Calculated properties

formula & space group & system & theory & remark & result \\
\hline
Zr2Si & I4/mcm & Sn substituting for Si, 1 in 8 & r2SCAN+SOC & - & mean density of states in a window of roughly ±0.4 eV centred on E$_{F}$ 0.533 states/eV per atom \\
Au1 Cu2 Ni8 & C2/m & - & optPBE-vdW & doubtful: it includes the strain energy of another functional's geometry & excess enthalpy over a mechanical mixture of C2/m Ni$_{8}$Cu$_{3}$ and C2/m Ni$_{8}$Au$_{3}$ -2.208 meV per atom \\